Calculations on the band of the symmetric N-C stretch of CH2 bonded to C and N (mixed with the rock of CH3 bonded to C; C-C stretch of CH3 bonded to C; one mode per cell) at the reacting site after the step O-H* + Hf(NEt2)4 → O-Hf(NEt2)3* + HNEt2 on α-cristobalite SiO2(101) with 4.9 single silanols per nm² (1.6 nm² cell) with rev-vdW-DF2 (remark: not checked against measurements; the product may have lower forms) yield an IR intensity per cell from the dynamic dipole normal to the surface of 3.5 km/mol.